Calculated properties

- adsorbate-free Rh(111), surface Rh atom (bonded to 9 Rh, and to Cl and W of the adsorbate; 0.2 Å above the adsorbate-free surface's top heavy atom; one of 2 alike) beside intact adsorbed WCl5, coverage 1.01 per nm²: PBEsol ΔSCF on r2SCAN+rVV10 geometries (remark: its lab check passed, but had no case like this; includes a rearrangement of the slab; may be in another magnetic state; at best metastable, as a reacted form is lower) Rh 3d5/2 core-level binding energy (CLBE, Fermi-level reference, aligned to one measured peak) 307.04 eV, Rh 3d5/2 BE shift from the substrate signal -0.17 eV
- wurtzite GaN, calcium-germanium pair (CaGa–GeGa), charge +1, spin 1/2, about C1 symmetry, nucleus: N with 4 Ga at 1.92 to 1.96 Å, 2.88 Å from the atom with the most spin: HSE06 hybrid DFT nitrogen-14 hyperfine interaction tensor eigenvalue closest to zero 0.71 MHz, ¹⁴N HFC principal value Aii (second largest in magnitude) 0.72 MHz, principal ¹⁴N hyperfine coupling constant of largest magnitude 10.9 MHz, core-polarization contribution to the ¹⁴N isotropic hyperfine coupling constant -3.36 MHz